formula & space group & system & theory & remark & log10 of the phosphorus solubility (atoms per host atom) at 100 °C & log10 of the phosphorus solubility (atoms per host atom) at 400 °C & log10 of the phosphorus solubility (atoms per host atom) at 800 °C \\
\hline
tetragonal MoSi$_2$ & I4/mmm & point defect $\mathrm{P_{i}}$, under 1 bar each of PH3 and H2, if no compound forms & RPBE on rescaled r²SCAN geometries & not checked against measurements & -73.0 & -40.1 & -24.6 \\